Simulation summary

collision-limit rate theory on ωB97M-V//ωB97X-D3(BJ) run on gas-phase reaction of IrCl3 with CH3CH(CH3)OH to form Ir(CH3CH(CH3)O)Cl2 by proton transfer and HCl elimination (remark: this method missed its lab check on rates; no saddle was found, and the real rate may be far lower; needs a change of spin, so may be far slower; the pair may be trapped as a complex; strong spin-orbit coupling is left out) finished: log10 of an upper bound on the reaction probability per collision (100 °C, singlet path, high-pressure limit) = -3.5, log10 of an upper bound on the reaction probability per collision (200 °C, singlet path, high-pressure limit) = -3.4, log10 of an upper bound on the reaction probability per collision (300 °C, singlet path, high-pressure limit) = -3.3, log10 of an upper bound on the reaction probability per collision (400 °C, singlet path, high-pressure limit) = -3.2